DFT results

When Sc on Hf's site next to Si on Hf's site in monoclinic HfO2 (P21/c) is calculated with PBE0 (remark: the host may rearrange around Sc_Hf(+1)), the binding energy (positive if they attract) (Sc_Hf(+1) + Si_Hf(+1) → Sc_Hf–Si_Hf(+2)) is 0.43 eV.